| compound | symmetry | system | method | result |
|---|---|---|---|---|
| wurtzite ZnO | P63mc | - | DFT (PBE) | wavenumber of the lowest-lying optical phonon at the Brillouin zone centre (negative if imaginary) 91.68 cm⁻¹ |
| WC-type ZrTe | - | +0.75% biaxial strain parallel to (0001) | MACE-MPA-0 (machine-learned potential) | wavenumber of the lowest-lying optical phonon at the Brillouin zone centre (negative if imaginary) 172.0 cm⁻¹ |
| HfZrMoN3 | P3m1 | - | MACE-MPA-0 (machine-learned potential) | wavenumber of the lowest-lying optical phonon at the Brillouin zone centre (negative if imaginary) -108.6 cm⁻¹ |
| Cu2ThSi2 | P4/nmm | - | PET-MAD-S 1.6 (machine-learned potential) | wavenumber of the lowest-lying optical phonon at the Brillouin zone centre (negative if imaginary) 34.75 cm⁻¹ |
| Rh5CoAl6 | Cmmm | - | PET-OMat-S (machine-learned potential) | wavenumber of the lowest-lying optical phonon at the Brillouin zone centre (negative if imaginary) 133.8 cm⁻¹ |
| Fe3Mn | Cmmm | - | MEAM (force field) | wavenumber of the lowest-lying optical phonon at the Brillouin zone centre (negative if imaginary) 88.06 cm⁻¹ |
| WMoCuAl5 | P4/mmm | - | EAM (force field) | wavenumber of the lowest-lying optical phonon at the Brillouin zone centre (negative if imaginary) 81.27 cm⁻¹ |
| Ni2Pt7Co3Fe2 | P4mm | - | SevenNet-0 (machine-learned potential) | wavenumber of the lowest-lying optical phonon at the Brillouin zone centre (negative if imaginary) 24.42 cm⁻¹ |
| WTiCP | R3m | - | PET-MAD-S 1.6 (machine-learned potential) | wavenumber of the lowest-lying optical phonon at the Brillouin zone centre (negative if imaginary) 192.7 cm⁻¹ |
| Zn2SSe | P3m1 | - | r2SCAN meta-GGA | wavenumber of the lowest-lying optical phonon at the Brillouin zone centre (negative if imaginary) 62.66 cm⁻¹ |
| TiS2 | P63/mmc | -1% strain applied along the [0001] axis | DFT-LDA | wavenumber of the lowest-lying optical phonon at the Brillouin zone centre (negative if imaginary) 22.73 cm⁻¹ |
| Sn2NF4Cl | Pmmm | - | PET-MAD-S 1.6 (machine-learned potential) | wavenumber of the lowest-lying optical phonon at the Brillouin zone centre (negative if imaginary) -257.3 cm⁻¹ |
| Zn8SSe4Te3 | P3m1 | - | PET-OMat-S (machine-learned potential) | wavenumber of the lowest-lying optical phonon at the Brillouin zone centre (negative if imaginary) 21.53 cm⁻¹ |
| cuprite Cu2O | - | -1.5% biaxial strain parallel to (001) | PET-OMat-S (machine-learned potential) | wavenumber of the lowest-lying optical phonon at the Brillouin zone centre (negative if imaginary) 60.95 cm⁻¹ |
| Al4PAs3 | Amm2 | - | DFT (PBE) | wavenumber of the lowest-lying optical phonon at the Brillouin zone centre (negative if imaginary) 74.63 cm⁻¹; average electronic part of the relative permittivity 9.171; isotropically averaged refractive index n(λ → ∞) 3.028 |
| Te2MoO9 | Cmmm | - | MACE-MPA-0 (machine-learned potential) | wavenumber of the lowest-lying optical phonon at the Brillouin zone centre (negative if imaginary) -265.6 cm⁻¹ |